r²SCAN+rVV10 gives Sr2Sb (space group I4/mmm, No. 139) a calculated E_gap of 0.00 eV.